Calculated properties

Within rev-vdW-DF2, InNiSi (I4mm, tetragonal) is found to have a ΔHf of 0.03 eV atom⁻¹.
OTeV (Pmn2_1, orthorhombic) was studied in PBEsol, where its calculated density equals 5.780 g/cm^3, its ⟨dNN⟩ equals 2.208 Å, its unit-cell edge length a equals 3.070 Å, its lattice constant b equals 6.666 Å, its c lattice constant equals 5.462 Å and its ⟨dNN⟩ (V site, 3-fold coordination) equals 1.909 Å.
Within PBE, Sr2SnTiO6 (Fm-3m) (at 5 GPa) is found to have a calculated band gap of 3.20 eV.
Within r²SCAN+D3(BJ), NbS4Sb (Cm, monoclinic) is found to have a D(E) averaged from about 0.2 eV below to about 0.2 eV above EF of 0.184 states/eV per atom.